Computed values

Calculations on Ti migration by the vacancy mechanism in ZnTe (F-43m) (zinc-blende, on Zn's site, paired with a vacancy of Zn, charge 0) with DFT-r2SCAN yield a barrier to long-range migration in three dimensions of 1.20 eV and a highest solute-jump saddle-point energy Esp of 0.96 eV. Calculations on Te vacancy in Ag2Al2Te3Se (C2) (site 2a at 0 0.71 0) with r²SCAN+rVV10 with HSE06 band edges yield a zero-phonon line for hole capture in charge state -1 of 1.32 eV, a reorganization energy for hole capture by the q = -1 defect of 0.17 eV, an average phonon energy ⟨ħω⟩ for hole trapping at a defect of charge -1 of 23 meV, a lower limit on the Huang–Rhys factor for hole capture by a center of charge -1 of 7.7, a classical activation energy for non-radiative capture of a hole by the defect with charge -1 of 1.87 eV and an emission maximum assuming radiative hole capture by a center of charge -1 of 1.14 eV. Calculations on the In_Sn defect in Sn₂BaO₃ (C2/c) with r²SCAN with HSE06 band edges yield a zero-phonon line for electron capture in charge state 0 of 1.10 eV, a lattice relaxation energy for electron capture by the 0 charge state of 0.41 eV, an average vibrational quantum for electron capture by a centre of charge 0 of 42 meV, a lower bound on the electron–phonon coupling strength (Huang–Rhys S) for electron capture at defect charge 0 of 9.7, a classical ΔEb for nonradiative electron capture at charge 0 of 0.30 eV and a luminescence band maximum for radiative capture of an electron by the defect with charge 0 of 0.69 eV. With DFT-r2SCAN, we obtain for a (001) slab of calcium ruthenium trioxide (CaRuO₃) (Pnma) (terminated by 2 O over O) a sphere-integrated magnetisation of the outermost ruthenium atoms of 1.10 Bohr magnetons. Calculations on F on S's site in ZrS3 (Cmcm) (site 4c at 0 0.72 0.25, in the growth that favours it most) with r²SCAN+rVV10 with HSE06 band edges yield a defect formation energy ΔHD,q (q = +1, EF = EV) of 0.20 eV and a defect formation energy ΔHD,q (q = -1, EF = EV) of 3.14 eV. Calculations on a (011) slab of Co₄La₂Ba₂O₁₁ (Pmmm) (terminated by a half-occupied layer of O over O) with DFT-r2SCAN yield a mean in-plane tensile surface stress of 0.7 N/m. With DFT-r2SCAN, we obtain for a (100) slab of W₄ZrO₁₂ (I4/mmm) (terminated by ZrO₄ over 2 O) an electron work function of 4.89 eV. Calculations on a (111) slab of zinc-blende SnGe (terminated by Ge over Sn and, on the other side, terminated by Sn over Ge) with DFT-r2SCAN yield a surface energy averaged over both terminations of 1.02 J/m2 and an azimuthally averaged mean surface stress (tensile > 0) of -0.1 N/m. Calculations on Si vacancy in BaSiN2 (Cmce) with r²SCAN with HSE06 band edges yield a zero-phonon line for hole capture in charge state -4 of 2.25 eV, a reorganization energy for hole capture by the q = -4 defect of 0.58 eV, an average phonon energy ⟨ħω⟩ for hole trapping at a defect of charge -4 of 56 meV, a lower limit on the Huang–Rhys factor for hole capture by a center of charge -4 of 10.5, a classical activation energy for non-radiative capture of a hole by the defect with charge -4 of 1.20 eV and an emission maximum assuming radiative hole capture by a center of charge -4 of 1.67 eV. With r²SCAN with HSE06 band edges, we obtain for the Si_Ga defect in Ga₂Ru (Fddd) a transition level ε(1+/0) measured from the VBM of 0.58 eV and a transition level ε(1+/0) measured down from the CBM of 0.01 eV. Calculations on the (100) surface of Hf7ZrO16 (P-1) (ending in 2 O over 2 O and Hf2O2) with DFT-r2SCAN yield a specific surface energy of 1.71 J/m2. With r²SCAN with HSE06 band edges, we obtain for the V_Ca defect in Mg₂CaAs₂ (P-3m1) (under the most favorable growth conditions for the defect) a formation energy (EF = Eg/2) of 0.81 eV. Calculations on the Yᵢ defect in WY₆O₁₂ (R-3) with r²SCAN with HSE06 band edges (remark: further charges may be stable) yield a transition level ε(3+/2+) measured from the VBM of 2.89 eV, a transition level ε(3+/2+) measured down from the CBM of 1.64 eV, a transition level ε(2+/1+) measured from the VBM of 3.68 eV and a transition level ε(2+/1+) measured down from the CBM of 0.86 eV. Calculations on the Mg_In defect in InCdPSe (R3m) (under the most favorable growth conditions for the defect) with r²SCAN+rVV10 with HSE06 band edges yield a formation energy (EF = Eg/2) of 0.97 eV. Calculations on the Sn_Ga–W_In center in IGZO (InGaZnO₄) (P2/m) (long-range-ordered alloy) with DFT-HSE06 (remark: Sn_Ga–W_In(+4) can rearrange into a lower defect; Sn_Ga–W_In(+4) may not be converged; W_In(+3) may not be converged) yield a binding energy Eb (energy released on pairing) for Sn_Ga[1+] + W_In[3+] ⇌ (Sn_Ga-W_In)[4+] of -0.76 eV. With DFT-r2SCAN, we obtain for the (11-20) surface of AgMo6S8 (R-3) (ending in S over MoS) a Δz of surface S (positive away from the slab center) of 0.07 Å. With DFT-r2SCAN, we obtain for a dilute Pd solute in Pt2ZrGa (Cmcm) (remark: it replaces Pt) an enthalpy of dissolution per solute atom at saturation of 0.06 eV and a solute relaxation volume of -0.2 Å³ per solute atom. With DD-RSH-CAM, we obtain for Se on Cd's site in CdZn3Se4 (Amm2) (remark: further charges may be stable) a transition level ε(2+/1+) measured from the VBM of 0.42 eV, a transition level ε(2+/1+) measured down from the CBM of 2.19 eV, a transition level ε(1+/0) measured from the VBM of 0.74 eV, a transition level ε(1+/0) measured down from the CBM of 1.87 eV, a transition level ε(0/2-) measured from the VBM of 2.12 eV and a transition level ε(0/2-) measured down from the CBM of 0.49 eV. With r²SCAN with HSE06 band edges, we obtain for the C_N defect in TiMg₃SrN₄ (I4₁/a) (16f (0.08, 0.08, 0.69), growth conditions giving the lowest defect formation energy) a defect formation energy ΔHD,q (q = +1, EF = EV) of 1.13 eV, a defect formation energy ΔHD,q (q = 0, EF = EV) of 1.86 eV and a defect formation energy ΔHD,q (q = -1, EF = EV) of 3.31 eV. Calculations on P on S's site in PtS2 (R-3m) (in the growth that favours it most) with r²SCAN+rVV10 with HSE06 band edges yield a defect formation energy ΔHD,q (q = 0, EF = EV) of 1.45 eV and a defect formation energy ΔHD,q (q = -1, EF = EV) of 2.41 eV. With r²SCAN with HSE06 band edges, we obtain for the Oᵢ defect in barium antimonate (BaSb₂O₆) (P-31m) (under the most favorable growth conditions for the defect) a formation energy (EF = Eg/2) of 2.63 eV. Calculations on O on F's site in Al2GeO4F2 (Pnma) (in the growth that favours it most) with r²SCAN with HSE06 band edges (remark: further charges may be stable) yield a defect formation energy ΔHD,q (q = 0, EF = EV) of 1.75 eV and a defect formation energy ΔHD,q (q = -1, EF = EV) of 4.58 eV. With DFT-HSE06, we obtain for a (210) slab of cubic perovskite strontium hafnate (terminated by HfO₂ over SrO, from the bulk band edges) an ionization potential of 6.13 eV. With DFT-r2SCAN, we obtain for a (10-10) slab of Ru₃Zr₃Ge₂Si (P-62m) (terminated by Zr over Ge) a specific surface energy of 2.34 J/m2.